When a Zn atom (neighbours O at 1.90, 1.94, 2.03 and 2.04 Å; nearest metal In at 2.87 Å; 4.36 Å from the defect) at an O vacancy holding two H (charge +1; as two H on metals; the missing O was bonded to 2 In and 1 Ga; nearest metals Ga at 1.7 Å, In at 2.0 Å, In at 2.4 Å, Ga at 3.3 Å and Zn at 3.9 Å) in low-density a-InGaZnO4 (ρ = 4.75 g/cm³) is calculated with r2SCAN (remark: a learned potential made the glass; the structure isn't a minimum in HSE06; the isotropic part lacks core polarization; this form is never the stable one in HSE06), the zinc-67 isotropic hyperfine constant is 11.8 MHz, the smallest-magnitude principal value of the ⁶⁷Zn hyperfine tensor is 10.7 MHz, the ⁶⁷Zn hyperfine tensor eigenvalue of second-largest magnitude is 10.9 MHz and the principal ⁶⁷Zn HFCC (largest in magnitude) is 13.8 MHz.
When a Zn atom (neighbours O at 1.85, 1.95 and 1.96 Å; nearest metal Ga at 3.01 Å; 2.14 Å from the defect) at an O vacancy (charge +1; the missing O was bonded to 1 Ga and 2 Zn; nearest metals Ga at 1.7 Å, Zn at 2.0 Å, Zn at 2.1 Å, Zn at 2.9 Å and Zn at 3.8 Å) in non-crystalline Ga-Zn oxide of metal composition Ga:Zn = 1:1 is calculated with r2SCAN (remark: not checked against measurements; a learned potential made the glass; the isotropic part lacks core polarization; this form is never the stable one in HSE06), the zinc-67 isotropic hyperfine constant is -3.0 MHz, the smallest-magnitude principal value of the ⁶⁷Zn hyperfine tensor is 4.2 MHz, the ⁶⁷Zn hyperfine tensor eigenvalue of second-largest magnitude is -5.1 MHz and the principal ⁶⁷Zn HFCC (largest in magnitude) is -8.1 MHz.
We ran LAK on r²SCAN geometries on a Zn atom (neighbours O at 1.86, 1.90, 1.92 and 2.28 Å; nearest metal Zn at 2.89 Å; 2.9 Å from the defect) at interstitial H (charge 0; as H on metal; nearest metals Zn at 1.8 Å, Ga at 2.8 Å, Zn at 2.9 Å, Zn at 3.0 Å and Zn at 3.2 Å) in In-Ga-Zn oxide (amorphous, 1:3:6 metal atomic ratio) (remark: a learned potential made the glass; the structure isn't a minimum in HSE06; the isotropic part lacks core polarization; this form is never the stable one in HSE06) and found that its zinc-67 isotropic hyperfine constant is -5.1 MHz, its smallest-magnitude principal value of the ⁶⁷Zn hyperfine tensor is -5.0 MHz, its ⁶⁷Zn hyperfine tensor eigenvalue of second-largest magnitude is -5.1 MHz and its principal ⁶⁷Zn HFCC (largest in magnitude) is -5.4 MHz.
We ran HSE06 on r²SCAN geometries on a Zn atom (neighbours O at 1.99, 2.04, 2.09, 2.11 and 2.15 Å; nearest metal Zn at 3.01 Å; 3.95 Å from the defect) at interstitial H (charge 0; as H on metal; nearest metals Zn at 1.8 Å, Zn at 1.8 Å, Zn at 2.6 Å, Zn at 2.7 Å and Zn at 3.1 Å) in amorphous Ga-Zn oxide (Ga:Zn = 1:5) (remark: a learned potential made the glass; the structure isn't a minimum in HSE06; the isotropic part lacks core polarization; this form is never the stable one in HSE06) and found that its zinc-67 isotropic hyperfine constant is -8.9 MHz, its smallest-magnitude principal value of the ⁶⁷Zn hyperfine tensor is -7.5 MHz, its ⁶⁷Zn hyperfine tensor eigenvalue of second-largest magnitude is -8.8 MHz and its principal ⁶⁷Zn HFCC (largest in magnitude) is -10.2 MHz.
When a Zn atom (neighbours O at 1.93, 1.97 and 2.03 Å; nearest metal Zn at 2.78 Å; 1.8 Å from the defect) at an O vacancy (charge +1; the missing O was bonded to 4 Zn; nearest metals Zn at 1.8 Å, Zn at 2.2 Å, Zn at 2.2 Å, Zn at 2.5 Å and Zn at 3.3 Å) in non-crystalline Ga-Zn oxide of metal composition Ga:Zn = 1:2 is calculated with HSE06 on r²SCAN geometries (remark: not checked against measurements; a learned potential made the glass; it may ionize in a larger cell; the isotropic part lacks core polarization; this form is never the stable one in HSE06), the zinc-67 isotropic hyperfine constant is 211 MHz, the smallest-magnitude principal value of the ⁶⁷Zn hyperfine tensor is 204 MHz, the ⁶⁷Zn hyperfine tensor eigenvalue of second-largest magnitude is 207 MHz and the principal ⁶⁷Zn HFCC (largest in magnitude) is 222 MHz.